Simulation summary

* CdI2-type SiS2: rev-vdW-DF2 ΔE relative to I-42d 56.42 meV/atom
* tetragonal AgAlSe2 in P-4m2, No. 115: r²SCAN ΔE relative to I-42d 36.89 meV/atom